{"formula": "short-circuited metal-ferroelectric-metal capacitor of P4mm PbTiO3(001) with RuO2-terminated SrRuO3(001) as the metal", "case": "17 cation planes thick, ending in PbO, cubic perovskite SrRuO3 strained to fit the film, abrupt single-domain model, with Sr in place of all the outermost cations at its top interface, polarized away from the top interface", "xc": "r2SCAN+rVV10", "remark": "the same calculation in HSE06 missed its lab check; sensitive to spin; a band edge is near the Fermi level in r2SCAN+rVV10, so carriers may spill into the film", "electron Schottky barrier height with polarization pointing away from the interface [eV]": 1.68, "electron injection barrier at the electrode to which the polarization points [eV]": 0.20, "hole Schottky barrier height with polarization pointing away from the interface [eV]": 0.27, "p-type SBH (polarization into the interface) [eV]": 1.75}
{"formula": "HfZrO4", "sg": "Pc", "case": "Si substituting for Hf paired with a H interstitial defect, polar orthorhombic phase, Hf and Zr in alternate (001) planes, charge +1, C1 symmetry, atom: the defect's H, with 1 O and 1 Zr as neighbours", "xc": "DFT (r2SCAN)", "remark": "the structure may be metastable in r2SCAN", "∠O–H–Zr [degrees]": 136, "H···A distance (A = nearest acceptor faced by O–H, here O) [angstrom]": 1.89, "oxygen–oxygen distance from the donor to the closest acceptor that its O–H bond points towards [angstrom]": 2.71, "O-H···O angle to the nearest acceptor that the O-H bond points toward [degrees]": 140}